Computed values

crystal  case  functional  remark  core-electron binding energy shift ΔCEBE of In 3d from the In mean in the defect-free film [eV]
InGaZnO4 quenched into the amorphous state at 3 K ps⁻¹  In atom (neighbours O at 2.06, 2.07, 2.09, 2.19 and 2.23 Å; nearest metal Zn at 3.00 Å), quenched structure 2, no defects  LAK ΔSCF on r²SCAN geometries  not checked against measurements; a learned potential made the glass  -0.07